Relaxed structures from a DFT study of these cases:
- C on O's site with added F near the interface of amorphous SiO2 on amorphous InGaZnO4
- C on O's site near the interface of amorphous SiO2 on amorphous InGaZnO4

They can include metastable forms and reference structures, such as a clean host or a free molecule. Learned potentials proposed many of the starting structures, and made any amorphous part.

A periodic cell (Ga20In20O150Si35Zn20), relaxed in r2SCAN:
245
Lattice="11 0 0 0 11 0 0 0 26.3236" pbc="T T T"
O 4.709 10.233 0.093
O 7.659 10.025 0.178
Si 9.328 10.009 0.167
O 6.722 1.833 0.322
O 1.584 7.357 0.503
O 9.914 0.483 0.588
Zn 8.77 2.08 0.563
O 4.58 3.609 0.567
Zn 0.447 5.682 0.603
Ga 6.238 0.124 0.743
O 1.966 2.344 0.671
O 1.984 10.264 0.71
In 5.375 5.738 0.941
O 9.534 5.924 0.998
O 6.614 7.443 1.141
O 9.967 8.934 1.194
In 0.861 0.744 1.608
In 8.587 7.46 1.909
Ga 1.032 8.543 1.939
Zn 2.941 3.589 1.97
O 9.083 3.13 2.136
O 1.092 4.626 2.182
O 6.129 10.789 2.505
O 4.298 5.394 2.663
Zn 4.654 9.415 2.74
O 2.749 8.461 2.833
Ga 10.706 3.546 2.859
O 0.048 7.318 3.049
O 6.081 2.826 3.122
O 0.675 10.14 3.094
O 0.458 1.916 3.269
O 3.597 10.956 3.341
Zn 7.895 2.38 3.447
O 3.378 2.811 3.67
Zn 3.729 6.992 3.713
O 8.207 8.49 3.68
Ga 5.494 4.45 3.765
O 7.002 5.588 3.86
Zn 0.905 5.781 3.925
Zn 7.442 10.238 3.875
In 5.05 1.244 4.011
Ga 2.277 9.973 4.095
O 8.626 0.764 4.225
O 5.193 8.215 4.231
O 10.419 4.411 4.511
In 10.679 0.567 4.74
In 10.054 8.106 4.699
Zn 6.868 7.359 4.84
O 2.511 6.126 4.965
Ga 2.616 2.201 5.194
In 8.404 4.829 5.243
O 6.22 10.91 5.294
O 1.774 0.57 5.419
O 4.856 4.619 5.492
O 7.288 3.071 5.604
O 2.736 9.046 5.645
O 10.73 9.711 5.723
O 8.713 6.848 5.785
Zn 5.031 9.355 5.91
O 4.304 1.864 6.016
O 0.318 6.895 6.07
Ga 3.218 4.938 6.291
In 7.885 1.141 6.358
O 10.069 1.748 6.406
O 1.877 3.529 6.367
Zn 10.853 3.524 6.373
Ga 2.025 7.516 6.445
Ga 5.677 3.46 6.738
O 6.241 7.96 6.845
O 9.389 4.64 7.214
Ga 10.003 6.435 7.265
In 2.11 10.433 7.271
O 8.326 10.349 7.354
O 3.228 6.415 7.461
Zn 10.137 9.669 7.55
O 4.322 10.125 7.631
Ga 4.578 0.956 7.742
O 6.216 1.821 7.7
O 6.542 4.931 7.692
O 4.016 3.897 7.901
Zn 5.322 6.587 7.946
Ga 7.458 8.833 7.901
O 1.63 8.494 8.091
O 2.795 1.248 8.327
O 9.086 7.841 8.309
Zn 10.331 1.523 8.432
Ga 2.376 3.043 8.404
O 0.369 10.867 8.395
Ga 7.958 4.092 8.591
O 8.519 2.26 8.674
O 0.533 3.175 8.805
O 0.025 6.159 8.982
In 2.338 7.039 9.459
Ga 6.84 1.598 9.576
O 4.652 7.552 9.576
O 6.976 9.335 9.61
O 5.122 0.744 9.761
Zn 4.786 4.223 9.787
In 4.854 9.608 9.833
Ga 10.702 4.366 9.949
Ga 9.416 6.828 9.873
O 6.571 3.435 9.978
O 8.895 5.014 9.962
Zn 0.912 9.823 10.056
O 3.096 3.161 10.243
O 2.834 10.177 10.573
O 3.508 5.657 10.651
In 3.132 1.195 10.797
O 10.412 10.881 10.784
In 8.502 10.013 10.874
O 1.402 8.156 11.065
O 7.733 1.058 11.156
O 6.46 5.907 11.275
O 9.938 2.99 11.415
O 0.573 5.202 11.389
O 9.325 7.822 11.356
Ga 4.823 6.797 11.474
Zn 2.364 4.362 11.575
In 7.806 3.254 11.762
Ga 10.692 1.309 11.949
O 1.455 1.884 12.143
O 4.761 8.641 12.055
O 7.018 5.179 12.439
In 0.222 7.177 12.476
O 5.786 2.618 12.555
O 3.851 0.592 12.662
In 2.774 9.31 12.699
O 7.498 9.66 12.684
Zn 10.816 4.173 12.869
O 4.339 5.89 13.2
Zn 8.407 8.002 13.243
O 9.861 0.308 13.348
Zn 7.842 0.594 13.284
Si 4.99 1.452 13.421
O 2.171 4.473 13.549
O 2.076 7.197 13.563
Ga 5.794 9.36 13.554
O 10.04 5.798 13.672
O 10.226 8.612 13.679
O 1.265 10.321 13.69
O 8.232 2.491 13.834
In 5.546 4.272 13.892
O 6.022 0.31 13.962
Si 2.908 5.888 14.013
Si 10.724 10.1 14.094
In 2.03 2.298 14.162
O 10.861 2.804 14.185
O 6.695 7.796 14.246
O 4.215 2.492 14.437
O 4.104 9.329 14.535
Si 9.416 2.735 14.946
Si 9.684 5.659 15.264
O 6.343 5.315 15.391
Si 6.929 6.788 15.529
O 9.104 4.192 15.579
O 3.296 5.796 15.58
O 8.57 6.765 15.638
O 10.322 10.24 15.662
O 1.825 2.134 16.142
O 0.046 5.826 16.119
Si 3.962 9.746 16.113
O 9.48 1.678 16.158
O 2.686 10.671 16.439
O 5.315 10.524 16.475
Si 9.404 0.133 16.634
O 7.827 10.773 16.592
O 6.37 7.492 16.865
O 4.365 3.819 16.961
Si 3.505 5.178 17.064
O 3.933 8.468 17.098
Si 2.377 1.087 17.202
Si 6.46 0.238 17.319
O 6.222 1.851 17.281
Si 0.53 5.572 17.634
O 2.019 4.933 17.675
Si 5.079 7.585 17.827
Si 4.915 2.615 17.887
O 3.729 1.532 18.001
O 4.359 6.153 18.037
O 9.908 10.855 18.138
O 0.57 7.042 18.314
O 1.294 0.902 18.383
O 10.497 4.626 18.454
O 6.414 10.749 18.87
Si 10.866 0.747 19.082
O 5.666 8.214 19.212
O 10.03 2.125 19.251
O 5.346 3.209 19.335
Si 10.29 3.636 19.718
O 2.593 8.133 19.66
Si 1.144 7.416 19.76
Si 5.823 9.68 19.922
O 3.111 4.062 20.386
O 4.308 10.014 20.408
O 0.124 0.066 20.519
O 0.139 8.432 20.512
O 0.629 3.558 20.605
Si 4.693 3.904 20.627
O 1.322 6.069 20.627
O 9.073 4.158 20.676
O 5.254 5.409 20.87
Si 3.304 8.865 20.927
Si 1.756 4.586 21.065
O 6.697 9.705 21.278
Si 0.556 9.761 21.352
O 2.132 9.639 21.728
O 4.033 7.69 21.802
O 4.945 3.002 21.945
Si 4.984 6.413 22.11
Si 8.787 3.963 22.256
O 7.5 3.032 22.505
O 6.444 6.949 22.511
O 1.897 4.612 22.667
O 6.042 0.814 22.805
O 10.804 9.813 22.757
Si 6.724 10.344 22.788
Si 6.067 2.412 22.945
O 8.876 8.035 22.904
O 10.12 3.385 22.959
O 8.523 5.392 23.034
O 8.302 10.598 23.117
O 4.33 5.503 23.314
Si 7.842 6.862 23.275
Si 9.41 9.48 23.445
Si 2.886 4.975 23.876
O 6.062 9.383 23.885
O 5.707 2.844 24.47
Si 10.537 3.344 24.528
O 0.699 2.231 24.716
O 2.311 6.264 24.679
O 2.921 3.61 24.776
O 7.597 6.886 24.884
O 2.862 8.982 25.035
O 9.727 9.483 25.021
O 2.956 0.825 25.104
O 10.875 4.808 25.175
O 9.105 3.037 25.278
Si 2.193 2.269 25.379
In 8.68 5.164 25.646
Si 2.756 7.471 25.668
In 6.156 8.407 25.651
Si 3.123 10.375 25.876
Si 5.883 3.141 26.055
O 4.315 7.162 26.105
O 6.809 4.487 26.272

A periodic cell (CFGa20In20O149Si35Zn20, charge -3), relaxed in r2SCAN:
246
Lattice="11 0 0 0 11 0 0 0 26.3236" pbc="T T T"
O 7.64 9.989 0.137
Si 9.327 10.047 0.123
O 9.813 0.521 0.395
O 6.764 1.889 0.382
O 1.517 7.499 0.489
Zn 8.868 2.104 0.615
O 4.643 3.696 0.59
Zn 0.473 5.769 0.601
Ga 6.293 0.16 0.728
O 2.129 2.508 0.715
O 2.178 10.489 0.78
In 5.382 5.807 0.968
O 9.58 5.993 1.031
O 6.664 7.459 1.137
O 9.971 9 1.2
Zn 2.971 3.872 1.987
In 8.629 7.504 1.993
Ga 0.859 8.649 1.967
In 1.898 0.985 2.201
O 9.025 3.216 2.163
O 1.059 4.718 2.192
O 6.047 10.752 2.471
O 4.241 5.371 2.679
Zn 4.624 9.322 2.719
Ga 10.676 3.588 2.847
O 2.64 8.41 2.84
O 5.983 2.819 3.134
O 10.893 7.434 3.132
O 0.72 10.23 3.112
O 0.422 1.984 3.307
O 3.512 10.871 3.325
O 3.121 2.492 3.414
Zn 7.843 2.467 3.479
Zn 3.621 6.958 3.747
O 8.14 8.534 3.731
Ga 5.535 4.487 3.763
O 6.996 5.616 3.86
Zn 0.76 5.869 3.946
Zn 7.382 10.268 3.876
In 5.023 1.177 3.992
O 8.548 0.797 4.215
Ga 2.223 9.814 4.155
O 5.101 8.169 4.261
O 10.356 4.482 4.482
In 10.624 0.571 4.66
Zn 6.798 7.368 4.893
In 9.918 8.145 4.876
O 2.384 6.119 4.958
Ga 2.533 2.198 5.148
In 8.389 4.913 5.328
O 6.126 10.855 5.275
O 1.747 0.538 5.365
O 4.738 4.552 5.426
O 7.263 3.108 5.555
O 2.636 8.974 5.711
O 10.681 9.792 5.792
O 4.233 1.876 5.894
O 8.53 6.923 5.885
Zn 4.996 9.278 5.966
O 0.162 6.939 6.153
O 10.092 1.784 6.337
O 1.844 3.535 6.256
Zn 10.844 3.578 6.333
Ga 3.143 4.957 6.292
In 7.908 1.194 6.351
Ga 1.873 7.491 6.525
Ga 5.614 3.462 6.698
O 6.162 7.905 6.953
O 9.429 4.696 7.202
In 1.933 10.456 7.228
O 8.191 10.409 7.38
O 3.041 6.376 7.451
Ga 4.458 0.94 7.617
O 6.098 1.766 7.587
O 6.55 4.872 7.616
Ga 9.996 6.514 7.577
Zn 10.041 9.76 7.649
O 4.21 10.118 7.569
O 3.966 3.868 7.881
Ga 7.513 8.762 7.86
O 2.709 1.229 8.185
O 1.553 8.579 8.19
Zn 5.622 6.569 8.35
O 9.207 8.052 8.306
Zn 10.302 1.619 8.434
O 8.421 2.17 8.435
Ga 2.353 3.001 8.422
Ga 7.928 3.994 8.53
O 0.293 10.96 8.482
O 0.525 3.202 8.707
O 0.394 6.043 8.807
Ga 6.764 1.442 9.392
In 2.274 6.909 9.41
O 4.315 7.61 9.522
O 6.824 9.139 9.554
O 4.981 0.709 9.697
Ga 10.762 4.562 9.718
O 8.953 5.023 9.678
In 4.737 9.598 9.686
Zn 4.769 4.087 9.805
O 6.531 3.273 9.87
Zn 0.92 9.605 9.97
O 3.064 3.031 10.235
O 6.308 6.173 10.366
O 3.5 5.527 10.65
O 2.849 10.086 10.754
O 10.317 10.294 10.847
O 7.571 0.69 10.9
In 8.373 9.587 10.857
In 3.135 1.106 10.951
Ga 8.019 5.94 11.048
O 9.817 2.446 11.078
O 1.393 7.974 11.092
Ga 4.809 6.724 11.305
O 0.475 4.943 11.391
Zn 2.294 4.243 11.545
O 8.997 7.475 11.517
Ga 10.586 0.926 11.704
In 7.694 2.665 11.725
O 1.294 1.563 11.942
O 4.777 8.459 12.087
In 0.118 6.917 12.336
C 8.278 4.584 12.351
O 5.705 2.659 12.617
Zn 10.156 3.972 12.58
In 2.706 8.929 12.695
O 7.567 9.505 12.811
O 3.583 1.135 13.051
O 4.606 5.712 13.185
O 9.96 0.131 13.349
O 2.206 6.895 13.408
O 2.49 4.183 13.485
Zn 8.518 7.904 13.464
Ga 5.795 9.181 13.527
O 5.914 0.135 13.645
Zn 7.918 0.273 13.577
Si 5.06 1.515 13.619
F 7.617 4.989 13.646
O 10.368 8.452 13.642
O 10.323 5.732 13.838
O 1.387 10.144 13.758
In 1.828 2.091 13.931
Si 3.111 5.652 13.911
O 10.794 2.759 14.019
Si 10.827 9.936 14.078
O 8.177 2.076 14.17
In 5.701 4.144 14.261
O 6.762 7.727 14.404
O 4.143 9.199 14.553
O 4.947 2.354 14.987
Si 9.492 2.578 14.984
Si 9.801 5.522 15.324
O 3.371 5.656 15.529
O 9.197 4.046 15.625
O 8.66 6.625 15.716
Si 7.024 6.767 15.712
O 10.356 10.055 15.651
O 6.246 5.388 15.753
O 2.042 2.116 15.937
Si 4.084 9.756 16.081
O 9.849 1.578 16.223
O 0.106 5.721 16.25
O 5.433 10.618 16.313
O 2.779 10.635 16.418
Si 9.56 0.045 16.635
O 7.949 10.827 16.571
O 6.591 7.588 17.047
Si 2.484 1.101 17.073
O 4.448 3.831 17.106
Si 3.601 5.186 17.06
O 4.143 8.582 17.189
Si 6.547 0.237 17.277
O 6.354 1.841 17.425
O 2.139 4.975 17.75
Si 0.622 5.531 17.731
Si 4.993 2.578 17.937
Si 5.221 7.612 17.898
O 3.803 1.493 17.957
O 4.437 6.212 18.001
O 1.335 0.991 18.213
O 10.033 10.745 18.154
O 0.588 7.021 18.383
O 10.628 4.556 18.564
O 6.437 10.615 18.777
Si 10.995 0.708 19.027
O 10.12 2.045 19.301
O 5.371 3.108 19.434
O 5.711 8.143 19.363
O 2.619 8.145 19.693
Si 10.361 3.552 19.794
Si 1.185 7.398 19.814
Si 5.87 9.662 19.941
O 0.369 0.026 20.439
O 3.122 3.983 20.435
O 4.356 10.015 20.431
O 1.384 6.032 20.639
O 0.191 8.398 20.602
O 0.662 3.509 20.741
Si 4.704 3.854 20.684
O 9.099 4.056 20.691
O 5.238 5.375 20.886
Si 3.357 8.861 20.954
Si 1.797 4.559 21.129
O 6.777 9.801 21.26
Si 0.636 9.755 21.383
O 4.077 7.682 21.813
O 2.198 9.604 21.803
O 4.956 3.005 22.032
Si 5.038 6.414 22.112
Si 8.818 3.959 22.284
O 6.515 6.954 22.415
O 7.521 3.046 22.554
O 1.969 4.685 22.715
O 10.812 9.905 22.736
O 8.919 8.066 22.826
Si 6.763 10.362 22.803
O 6.072 0.826 22.865
O 8.579 5.433 22.944
Si 6.096 2.424 23.018
O 10.145 3.404 23.007
Si 7.894 6.886 23.223
O 8.333 10.622 23.156
O 4.406 5.565 23.364
Si 9.441 9.487 23.444
O 6.095 9.328 23.813
Si 2.941 5.087 23.931
O 5.748 2.862 24.529
Si 10.577 3.443 24.58
O 2.36 6.406 24.674
O 0.765 2.367 24.773
O 2.98 3.741 24.833
O 7.629 6.913 24.822
O 9.727 9.376 25.012
O 3.013 0.962 25.068
O 10.917 4.936 25.149
O 2.834 9.116 25.051
O 9.159 3.155 25.344
Si 2.257 2.386 25.433
In 8.704 5.251 25.702
Si 2.737 7.613 25.707
In 6.188 8.453 25.658
Si 3.189 10.516 25.857
Si 5.945 3.197 26.109
O 4.28 7.294 26.193
O 6.848 4.556 26.277
O 4.801 10.346 26.266

A periodic cell (CFGa20In20O149Si35Zn20, charge -3), relaxed in r2SCAN:
246
Lattice="11 0 0 0 11 0 0 0 26.3236" pbc="T T T"
O 7.659 9.928 0.145
Si 9.346 9.981 0.133
O 6.773 1.829 0.316
O 9.837 0.453 0.406
O 4.662 3.662 0.537
O 1.512 7.445 0.5
Zn 8.882 2.04 0.568
Zn 0.484 5.694 0.614
Ga 6.306 0.112 0.706
O 2.14 2.475 0.698
O 2.247 10.472 0.777
In 5.369 5.748 0.95
O 9.588 5.913 1.012
O 6.66 7.391 1.117
O 9.976 8.92 1.207
Zn 2.927 3.809 2.007
In 8.629 7.415 1.956
Ga 0.841 8.544 2.005
O 9.005 3.11 2.139
In 1.909 0.933 2.199
O 1.021 4.638 2.224
O 6.027 10.663 2.435
O 4.201 5.298 2.649
Zn 4.585 9.238 2.694
Ga 10.625 3.5 2.869
O 2.616 8.32 2.86
O 5.957 2.705 3.048
O 0.744 10.168 3.068
O 10.882 7.327 3.159
O 0.417 1.91 3.317
O 3.515 10.784 3.339
O 3.104 2.414 3.424
Zn 7.84 2.362 3.473
Ga 5.498 4.364 3.696
O 8.131 8.418 3.682
O 6.961 5.474 3.845
Zn 3.588 6.864 3.763
Zn 7.381 10.15 3.799
In 5.039 1.08 3.968
Zn 0.709 5.741 3.992
O 8.579 0.636 4.15
O 5.085 8.075 4.214
Ga 2.209 9.745 4.178
O 10.259 4.387 4.499
In 10.637 0.427 4.608
Zn 6.758 7.265 4.796
In 9.853 7.978 4.9
O 2.352 6.032 5.015
Ga 2.543 2.103 5.178
O 6.16 10.735 5.246
O 1.765 0.429 5.365
O 7.29 2.844 5.407
O 4.708 4.416 5.363
In 8.201 4.799 5.485
O 2.706 8.855 5.699
O 10.826 9.595 5.67
O 4.274 1.785 5.873
O 8.409 6.849 5.863
Zn 4.964 9.227 5.943
Zn 10.797 3.429 6.234
O 0.104 6.76 6.222
In 7.92 0.95 6.304
O 10.088 1.601 6.323
O 1.809 3.453 6.26
Ga 3.174 4.849 6.333
Ga 1.86 7.372 6.479
Ga 5.627 3.259 6.575
O 6.046 7.867 6.957
O 9.455 4.517 7.238
O 8.408 10.019 7.16
In 2.023 10.324 7.244
O 6.722 4.613 7.307
O 6.154 1.584 7.521
O 3.147 6.342 7.484
Zn 10.251 9.583 7.538
O 4.199 10.049 7.612
Ga 4.45 0.875 7.67
Ga 10.051 6.26 7.688
O 3.956 3.764 7.82
Ga 7.467 8.603 7.858
O 1.35 8.413 8.04
O 2.677 1.192 8.065
Zn 5.074 6.82 8.255
Zn 10.338 1.477 8.373
Ga 2.283 2.917 8.444
O 8.442 2.028 8.461
Ga 7.952 3.878 8.477
O 8.771 7.395 8.537
O 0.357 10.82 8.476
O 0.466 3.053 8.828
O 0.322 5.816 8.993
Ga 6.754 1.417 9.351
In 2.081 6.941 9.458
O 6.891 9.356 9.498
O 4.966 0.762 9.649
O 4.05 7.814 9.649
O 6.442 3.299 9.72
Zn 4.665 4.151 9.691
O 8.8 4.883 9.828
In 4.768 9.695 9.886
Ga 10.625 4.284 10.006
O 6.196 6.364 10.037
O 3.017 3.067 10.2
Ga 8.057 6.576 10.176
Zn 0.967 9.911 10.2
O 3.441 5.568 10.551
O 10.328 10.727 10.844
O 7.57 0.876 10.945
In 8.427 9.859 10.878
O 2.854 10.346 10.925
O 1.347 8.161 11.085
O 9.82 2.796 11.178
In 3.373 1.331 11.262
Ga 4.773 6.799 11.262
O 8.994 7.685 11.312
Zn 2.219 4.296 11.526
In 7.356 2.887 11.606
O 0.364 5.035 11.594
Ga 10.652 1.281 11.811
O 4.868 8.682 12.022
O 1.373 1.904 12.063
O 5.238 2.236 12.134
F 7.478 5.79 12.312
In 0.224 7.033 12.431
Zn 9.867 4.188 12.757
In 2.775 9.087 12.768
O 7.627 9.647 12.8
C 7.872 4.48 12.891
O 4.633 6.045 12.998
Zn 8.482 7.878 13.257
O 9.975 0.372 13.379
O 2.214 7.035 13.42
O 3.453 1.08 13.502
O 2.588 4.355 13.45
O 10.286 8.634 13.494
Ga 5.865 9.297 13.528
Zn 7.928 0.44 13.591
Si 5.005 1.56 13.613
O 5.949 0.226 13.73
O 1.344 10.215 13.745
Si 3.257 5.816 13.829
O 10.01 6.015 13.856
Si 10.783 10.074 14.028
In 1.848 2.396 14.073
O 10.764 2.999 14.139
O 8.167 2.181 14.431
O 6.865 7.861 14.413
In 6.633 4.036 14.561
O 4.187 9.268 14.574
O 5.228 2.602 14.801
Si 9.525 2.711 15.145
Si 9.74 5.697 15.411
O 3.507 5.828 15.449
O 10.308 10.149 15.605
O 9.122 4.202 15.738
O 6.332 5.581 15.831
Si 7.067 6.984 15.781
O 8.686 6.794 15.968
O 2.035 2.335 16.082
Si 4.083 9.882 16.081
O 0.158 5.77 16.173
O 9.935 1.678 16.332
O 5.446 10.713 16.349
O 2.804 10.817 16.369
O 7.981 10.932 16.638
Si 9.591 0.121 16.66
O 4.546 3.928 17.04
Si 3.709 5.294 16.954
O 6.527 7.868 17.023
Si 2.511 1.236 17.121
O 4.059 8.734 17.227
Si 6.564 0.329 17.308
O 6.394 1.944 17.399
O 2.234 5.047 17.624
Si 0.715 5.574 17.656
Si 5.046 2.696 17.924
Si 5.172 7.769 17.892
O 3.853 1.617 17.977
O 4.482 6.322 17.95
O 10.114 10.766 18.15
O 1.41 1.027 18.293
O 0.673 7.052 18.337
O 10.734 4.578 18.497
O 6.423 10.738 18.82
Si 0.036 0.743 19.05
O 10.151 2.084 19.281
O 5.449 3.23 19.406
O 5.679 8.247 19.37
Si 10.422 3.598 19.742
O 2.675 8.186 19.709
Si 1.242 7.43 19.782
Si 5.874 9.752 19.968
O 3.163 4.001 20.404
O 0.354 0.062 20.476
O 4.371 10.092 20.503
O 9.169 4.123 20.645
O 1.431 6.058 20.605
O 0.229 8.424 20.559
O 0.71 3.535 20.703
Si 4.744 3.91 20.669
O 5.233 5.439 20.89
Si 3.383 8.908 20.985
Si 1.841 4.585 21.098
O 6.815 9.834 21.268
Si 0.645 9.768 21.381
O 2.202 9.633 21.814
O 4.095 7.732 21.856
O 5.011 3.028 21.994
Si 5.045 6.452 22.136
Si 8.87 3.968 22.233
O 6.531 6.964 22.433
O 7.578 3.036 22.47
O 2.003 4.701 22.685
O 10.827 9.878 22.741
O 8.937 8.053 22.821
Si 6.794 10.371 22.819
O 6.111 0.841 22.87
O 8.601 5.421 22.931
Si 6.152 2.442 22.976
O 10.187 3.402 22.968
Si 7.917 6.873 23.222
O 8.362 10.614 23.191
O 4.421 5.581 23.378
Si 9.461 9.465 23.455
O 6.12 9.329 23.816
Si 2.957 5.073 23.923
O 5.822 2.914 24.479
Si 10.601 3.398 24.548
O 0.789 2.322 24.745
O 2.358 6.371 24.686
O 2.991 3.709 24.799
O 7.657 6.881 24.822
O 3.045 0.935 25.047
O 2.83 9.079 25.049
O 9.753 9.321 25.02
O 10.936 4.882 25.145
O 9.176 3.093 25.294
Si 2.279 2.354 25.414
In 6.195 8.414 25.649
In 8.725 5.194 25.666
Si 2.731 7.581 25.717
Si 3.22 10.485 25.834
Si 5.98 3.168 26.079
O 4.276 7.266 26.204
O 4.834 10.295 26.216
O 6.892 4.512 26.309

A periodic cell (CFGa20In20O149Si35Zn20, charge -2, net moment 1 μB), relaxed in r2SCAN:
246
Lattice="11 0 0 0 11 0 0 0 26.3236" pbc="T T T"
O 7.632 9.996 0.146
Si 9.321 10.065 0.112
O 9.799 0.542 0.375
O 6.749 1.904 0.384
O 1.532 7.506 0.492
Zn 8.862 2.127 0.6
O 4.638 3.732 0.571
Zn 0.472 5.787 0.585
Ga 6.287 0.173 0.726
O 2.142 2.519 0.708
O 2.153 10.482 0.784
In 5.394 5.817 0.959
O 9.578 6.018 1.009
O 6.667 7.472 1.141
O 9.979 9.031 1.195
Ga 0.887 8.687 1.941
Zn 2.985 3.889 1.979
In 8.642 7.532 1.971
In 1.909 1.006 2.195
O 9.04 3.237 2.152
O 1.072 4.738 2.178
O 6.055 10.777 2.476
O 4.268 5.395 2.679
Zn 4.629 9.354 2.712
Ga 10.691 3.61 2.833
O 2.672 8.439 2.832
O 5.999 2.846 3.14
O 10.921 7.459 3.104
O 0.731 10.246 3.121
O 0.435 2.006 3.299
O 3.519 10.909 3.323
O 3.135 2.526 3.425
Zn 7.859 2.483 3.462
Zn 3.647 6.985 3.747
O 8.152 8.545 3.721
Ga 5.552 4.513 3.772
O 7.013 5.64 3.877
Zn 0.789 5.898 3.923
Zn 7.398 10.285 3.862
In 5.037 1.205 3.996
Ga 2.241 9.837 4.149
O 8.559 0.82 4.208
O 5.122 8.203 4.256
O 10.376 4.509 4.472
In 10.636 0.598 4.65
In 9.949 8.178 4.837
O 2.409 6.132 4.949
Zn 6.822 7.393 4.893
Ga 2.551 2.219 5.158
In 8.41 4.924 5.327
O 6.158 10.888 5.278
O 1.752 0.566 5.376
O 4.763 4.577 5.44
O 7.277 3.132 5.569
O 2.653 9.006 5.708
O 10.644 9.831 5.792
O 4.249 1.894 5.91
O 8.586 6.936 5.883
Zn 5.02 9.308 5.958
O 0.198 6.983 6.118
In 7.906 1.204 6.341
O 10.095 1.821 6.324
O 1.861 3.554 6.284
Zn 10.86 3.613 6.299
Ga 3.16 4.977 6.289
Ga 1.906 7.516 6.517
Ga 5.636 3.486 6.71
O 6.191 7.924 6.933
O 9.455 4.721 7.22
In 1.956 10.482 7.233
O 3.089 6.407 7.44
Ga 9.993 6.569 7.505
O 8.172 10.462 7.456
Ga 4.483 0.965 7.639
O 6.122 1.806 7.609
Zn 10.032 9.795 7.649
O 4.237 10.141 7.566
O 6.563 4.879 7.665
O 3.99 3.89 7.903
Ga 7.517 8.784 7.876
O 2.728 1.247 8.217
O 1.589 8.604 8.188
Zn 5.595 6.577 8.303
O 9.216 8.078 8.304
Zn 10.336 1.637 8.368
Ga 2.373 3.027 8.431
O 8.46 2.196 8.472
O 0.304 10.973 8.486
Ga 7.954 4.006 8.561
O 0.417 6.109 8.75
O 0.543 3.209 8.758
Ga 6.803 1.458 9.4
In 2.302 6.938 9.4
O 4.347 7.615 9.515
Ga 10.799 4.65 9.645
O 6.831 9.087 9.584
O 5.007 0.722 9.696
O 8.976 5.019 9.727
In 4.756 9.611 9.68
Zn 4.811 4.09 9.82
O 6.589 3.275 9.964
Zn 0.926 9.603 9.961
O 3.088 3.046 10.253
O 6.311 6.142 10.396
O 3.49 5.546 10.655
O 2.857 10.079 10.743
O 7.577 0.657 10.895
In 3.12 1.103 10.912
In 8.372 9.6 10.872
O 10.33 10.272 10.874
Ga 8.038 6.012 11.018
O 1.4 7.97 11.101
O 9.769 2.401 11.301
Ga 4.809 6.73 11.295
O 0.448 4.944 11.368
Zn 2.293 4.256 11.539
O 9.036 7.482 11.55
Ga 10.599 0.854 11.79
In 7.705 2.572 11.828
O 1.29 1.544 11.963
O 4.771 8.445 12.096
C 8.141 4.632 12.366
In 0.136 6.906 12.356
Zn 10.247 3.874 12.559
O 5.753 2.663 12.696
In 2.706 8.925 12.689
O 7.564 9.473 12.833
O 3.604 1.115 13.004
O 4.569 5.688 13.205
O 9.956 0.043 13.418
O 2.16 6.878 13.438
O 2.449 4.168 13.486
Zn 8.52 7.899 13.502
Ga 5.781 9.153 13.54
Si 5.06 1.48 13.626
F 7.52 4.989 13.594
O 5.926 0.112 13.669
Zn 7.93 0.191 13.695
O 10.203 5.585 13.733
O 10.387 8.367 13.739
O 1.386 10.105 13.791
In 1.859 2.051 13.946
Si 3.075 5.635 13.92
O 8.202 2.039 14.142
O 10.811 2.724 14.069
Si 10.842 9.866 14.154
In 5.56 4.12 14.354
O 6.735 7.697 14.416
O 4.126 9.185 14.548
O 4.858 2.294 15.001
Si 9.496 2.53 15.004
Si 9.773 5.457 15.282
O 3.377 5.614 15.532
O 9.15 4.001 15.617
O 8.659 6.593 15.651
Si 7.019 6.737 15.715
O 10.375 10.004 15.725
O 6.273 5.341 15.769
O 2.017 2.064 15.95
Si 4.071 9.718 16.085
O 9.827 1.536 16.243
O 0.102 5.679 16.167
O 5.418 10.583 16.315
O 2.766 10.587 16.441
O 7.931 10.797 16.539
Si 9.544 0.005 16.673
Si 2.459 1.053 17.091
O 4.425 3.796 17.099
Si 3.583 5.157 17.076
O 6.608 7.535 17.065
O 4.153 8.523 17.166
Si 6.533 0.206 17.274
O 6.327 1.81 17.415
O 2.107 4.96 17.729
Si 0.592 5.526 17.678
Si 4.968 2.544 17.944
Si 5.226 7.571 17.906
O 3.775 1.462 17.972
O 4.435 6.172 18.01
O 1.299 0.935 18.216
O 9.97 10.741 18.206
O 0.569 7.023 18.31
O 10.586 4.569 18.516
O 6.451 10.583 18.77
Si 10.957 0.71 19.051
O 10.104 2.067 19.282
O 5.349 3.087 19.431
O 5.711 8.12 19.362
O 2.6 8.144 19.635
Si 1.158 7.411 19.748
Si 10.344 3.577 19.768
Si 5.864 9.643 19.937
O 3.122 4.022 20.431
O 4.341 9.999 20.392
O 0.324 0.057 20.475
O 0.166 8.423 20.525
O 1.349 6.051 20.588
O 0.658 3.534 20.696
Si 4.701 3.852 20.681
O 9.096 4.086 20.681
O 5.268 5.361 20.873
Si 3.337 8.845 20.906
Si 1.781 4.591 21.103
O 6.752 9.794 21.265
Si 0.616 9.748 21.361
O 4.053 7.661 21.762
O 2.181 9.586 21.758
O 4.945 3 22.028
Si 5.028 6.41 22.086
Si 8.811 3.965 22.272
O 6.492 6.97 22.413
O 7.52 3.039 22.527
O 1.938 4.727 22.692
O 10.816 9.854 22.733
O 8.904 8.054 22.825
Si 6.758 10.365 22.803
O 6.07 0.83 22.874
Si 6.095 2.429 23.009
O 10.145 3.416 22.992
O 8.548 5.425 22.96
O 8.334 10.616 23.136
Si 7.868 6.886 23.22
O 4.388 5.563 23.335
Si 9.432 9.475 23.434
O 6.091 9.341 23.825
Si 2.927 5.086 23.908
O 5.76 2.886 24.519
Si 10.57 3.449 24.567
O 2.365 6.394 24.687
O 0.751 2.368 24.778
O 2.97 3.729 24.794
O 7.603 6.917 24.821
O 9.707 9.376 25.008
O 3.002 0.956 25.075
O 10.911 4.941 25.143
O 2.838 9.114 25.052
O 9.144 3.168 25.324
Si 2.249 2.387 25.422
In 8.705 5.264 25.68
Si 2.748 7.61 25.703
In 6.19 8.463 25.66
Si 3.177 10.512 25.864
Si 5.944 3.216 26.1
O 4.294 7.298 26.186
O 6.859 4.565 26.292
O 4.785 10.343 26.298
